DFT results

Crystal & Space group & Method & Remark & Effective mass of electrons [mₑ] \\
\hline
Sc3InAl2N6 & P3m1 & BLYP & - & 0.44 \\
Al3 As1 P1 Sb1 & Cm, monoclinic & PBEsol & - & 0.32 \\
As1 Ga4 P2 Sb1 & P-42m, tetragonal & LDA & doubtful: the gap is so narrow that the bands may be inverted & 0.04 \\
K2 Na1 O4 Sb1 & I-4, tetragonal & r²SCAN & - & 0.49 \\
MgSb4O8 & P-1 & r2SCAN+D3(BJ)-ATM & - & 1.10 \\
Mg2 S1 Te2 Zn1 & Imm2, orthorhombic & PBEsol+D3(BJ) & - & 0.19 \\
Ca1 O3 Zr1 & R3c, rhombohedral & LDA & - & 2.10 \\
N4 W1 Zn3 & I-42m, tetragonal & PBEsol & doubtful & 0.64 \\
Cd2Pb2SeTe3 & P3m1 & PBEsol & - & 0.25 \\
Br5 Cs2 Rb2 Tl1 & C2, monoclinic & LDA & doubtful & 0.59 \\
H2 K1 Pd1 Rb1 & Cmcm, orthorhombic & r2SCAN+D3(BJ) & - & 0.35 \\
As1 Cd2 Hg1 I3 & Pm, monoclinic & r²SCAN & - & 0.17 \\
Al1 N3 Sc1 Y1 & C2/m, monoclinic & r²SCAN & - & 0.32 \\
Al3 Ga1 N2 P2 & Pm, monoclinic & r²SCAN & - & 0.26 \\
Cs1 In1 Rb1 Te2 Tl1 & Pm, monoclinic & HSE06 & - & 0.47 \\
Zn5S4Te & I-4 & r2SCAN+D3(BJ)-ATM & - & 0.17 \\